| Formula | Space group | System | Method | Result |
|---|---|---|---|---|
| Ni2Co5Ru3 | Amm2 | - | mTASK | net magnetization 1.4 Bohr magnetons per atom |
| monoclinic Sr2Sn3O8 | No. 12 | - | DFT-PBEsol | V/N 15 Å3/atom |
| Rb3NaBe2F8 | P-3m1 | Li substituting for Be, 12.5% Li | B3LYP | theoretical widest gap in the density of states around EF 6.171 eV; theoretical electronic gap between occupied and empty levels 2.478 eV; cell spin magnetic moment 1 μ_B; maximum local spin moment 0.586 μ_B |
| barite (barium sulfate) | - | (100) surface, 4.4 Å film | DFT (LDA) | E_vac − E_CBM 1.8 eV |